Simulation summary

* PtNi3(1 0 0) surface [C2/m], d_slab = 8.5 Å: GGA-PBEsol density of states within about 0.2 eV of the Fermi level 1.719 states/eV per atom, spin polarisation near the Fermi level -77.65 %, largest spin moment on one atom 0.758 μB